First-principles data

crystal	space group	system	functional	surface formation energy [J/m^2]
zinc-blende CuCl	F-43m	(110) surface, 9.4 Å film	PET-OMat-S+D3(BJ) (machine-learned potential)	0.22